Within DFT (r2SCAN), monoclinic FeZr2S4 (Cm, no. 8) is found to have a rms displacement along one axis at 298 K (Fe) of 0.082 Å, a rms displacement along one axis at 298 K (Zr) of 0.079 Å and a rms displacement along one axis at 298 K (S) of 0.081 Å.

rhombohedral Sc2AuSe (R-3m, no. 166) was studied in DFT (r2SCAN), where its quadrupole coupling size (Au) equals 526 MHz and its highest NQR line (Au) equals 263 MHz.

VFe4Ge (C2/m) was studied in r²SCAN + SOC, where its magnetic anisotropy constant equals 0.75 MJ/m³, its magnetic anisotropy energy equals 0.069 meV per magnetic atom, its magnetic anisotropy field equals 1.4 T, its magnetic hardness parameter equals 0.74 and its bound on the energy product equals 339 kJ/m³.

Within r²SCAN+rVV10, La2AlTe (Cmcm) is found to have a field gradient Vzz (Al) of -1.19 ×10²¹ V/m², a field gradient's asymmetry (Al) of 0.75, a quadrupole coupling size (Al) of 4.20 MHz, a highest NQR line (Al) of 1.16 MHz, a field gradient Vzz (Te) of -2.44 ×10²¹ V/m² and a field gradient's asymmetry (Te) of 0.72.

Within r²SCAN with HSE06 band edges, the point defect W_Ta in tetragonal Sr2RhTaO6 (I4/m, no. 87) (at the allowed chemical potentials that minimize its formation energy) is found to have a formation energy with Fermi level at valence band top (charge +1) of -1.04 eV, a formation energy with Fermi level at valence band top (charge 0) of 1.29 eV and a formation energy with Fermi level at valence band top (charge -1) of 3.98 eV.

The point defect Nb_Zr in tetragonal MgZrN2 (I41/amd, no. 141) (at the allowed chemical potentials that minimize its formation energy) was studied in r²SCAN with HSE06 band edges, where its formation energy with Fermi level at valence band top (charge +1) equals -1.38 eV and its formation energy with Fermi level at valence band top (charge 0) equals 0.22 eV.

Within r²SCAN+rVV10 shifted to the HSE06 gap, orthorhombic Ca2SnTe3 (Immm, no. 71) is found to have a direct absorption at 589 nm of 26 per μm.

Within r²SCAN+rVV10, ML GaSe supported on Sb (01-12) is found to have a spacing of 3.524 Å.